First-principles data

formula & method & remark & shortest Mo-Mo bond length at the adsorbate/surface interface [Å] & nearest-neighbour N_ads–Mo_surf distance [Å] & nearest-neighbour C_ads–Mo_surf distance [Å] & longest intra-adsorbate Mo-N bond length [Å] & longest intra-adsorbate C-N bond length [Å] & Mo–C bond distance in the adsorbate [Å] \\
\hline
Mo(N(CH3)2)4 adsorbed on Mo(321) & rev-vdW-DF2 & some starts fell apart, so it may be short-lived & 2.52 & 2.15 & 2.66 & 2.26 & 1.48 & 2.68 \\